DFT (LDA) predicts that Al₂InNP₂ (space group Imm2) has a hole effective mass (harmonic mean over directions) of 0.523 m0. DFT-r2SCAN predicts that Al₄CO₄ (space group Cmc2₁) (-1% uniaxial strain along [010]) has a longest C bond length in the first coordination shell of 1.953 Å and an average strain perpendicular to the loading direction of 0.264 %. DFT-r2SCAN predicts that CSi₅ (space group P-6m2) (-2% uniaxial strain along [1-100]) has an average strain perpendicular to the loading direction of 0.426 %. DFT-PBEsol gives ScAlNAs (space group R3m) an E_f of -0.78 eV per atom. r²SCAN+D4 gives Mg2C (space group Fm-3m) (+0.75% biaxial strain in the (110) plane) a theoretical band gap of 1.08 eV. DFT-r2SCAN gives MnCu4In (space group F-43m) (+3% uniaxial strain along [110], other dimensions held) a magnetic moment per atom of 0.71 μB per atom. DFT-r2SCAN predicts that Cd₃S₃SeZn (space group P3m1) has a lattice constant a of 4.102 Å, a lattice parameter c of 13.56 Å, a theoretical density of 4.854 g/cc and an average nearest-neighbor distance ⟨dNN⟩ of 2.482 Å. GAM predicts that Ag6InSn (space group Fm-3m) has an E_f of -0.04 eV per atom. DFT-r2SCAN gives TiSiO4 (space group Cmmm) (at 5 GPa) a lattice constant a of 6.179 Å, a b-axis lattice constant of 6.244 Å, a lattice parameter c of 2.777 Å, a theoretical density of 4.338 g/cc, an average nearest-neighbor distance ⟨dNN⟩ of 1.809 Å and a shortest bond length from Si to its first coordination sphere of 1.784 Å. DFT-PBEsol predicts that La2Au (space group P-3m1) (remark: without LO-TO splitting) has a highest optical phonon frequency at Γ of 110 1/cm. MACE-MPA-0 (machine-learned potential) gives NaRuO3 (space group P21/m) (remark: without LO-TO splitting) a highest optical phonon frequency at Γ of 774 1/cm. PET-OMAD-S (machine-learned potential) predicts that HfMgPt₂ (space group Fm-3m) has an isotropic shear modulus μ (Hill approximation) of 37.24 GPa, a VRH Young's modulus of 103.7 GPa, an elastic constant C11 of 183.8 GPa, an elastic constant C12 of 148.2 GPa, an elastic constant C44 of 60.70 GPa and a Voigt-Reuss-Hill Poisson ratio ν_VRH of 0.392. rVV10 gives FeTaSe3 (space group P21/m) (remark: not the ground state) an E_f of -0.53 eV per atom. DFT-HSE06 predicts that ordered Mg₀.₂₅Hg₀.₇₅Se (space group P-43m) (on the lattice of MgHg3S4) has a theoretical smallest direct gap of 1.106 eV. WC predicts that AsGaHRb (space group P3m1) (on the lattice of RbAlAsH) has a theoretical band gap of 0.88 eV. DFT-PBEsol predicts that Co₅W (space group P-62m) has a lowest ω_opt(Γ) (< 0 if imaginary) of 153.7 1/cm.